Computed values

compound; case; method; result
first intermediate in the aqueous cleavage of the Si-Si bond of SiH2(OH)-SiH2F (a cluster model of silicon) by OH⁻; "3 further explicit waters, etchant at 1 mol/L, associative path; at this point: adduct"; B3LYP-D4/C-PCM; Si-Si distance (bond to the leaving group) 2.286 Å
aqueous SiH2(OH)-SiH2PH2; before any attack on the bond shown by the dash; B3LYP-D4/C-PCM; Si-Si distance (bond to the leaving group) 2.347 Å
first intermediate in the aqueous cleavage of the Si-Si bond of SiH2(OH)-SiH(SiH3)2 (a cluster model of silicon) by HF2⁻; "3 further explicit waters, etchant at 1 mol/L, associative path; at this point: adduct"; B3LYP-D4/C-PCM; "Si-Si distance (bond to the leaving group) 2.360 Å; Si-F distance (new bond) 1.778 Å; angle between the new bond and the bond to the leaving group 88 degrees"
the second transition state in the aqueous cleavage of the Si-Si bond of SiH3-SiH3 (a cluster model of silicon) by water (helped by ethylenediamine); "3 further explicit waters, etchant at 1 mol/L, associative path; at this point: Si-Si breaks"; B3LYP-D4/C-PCM; "Si-Si distance (bond to the leaving group) 2.739 Å; magnitude of the imaginary frequency 105 cm-1"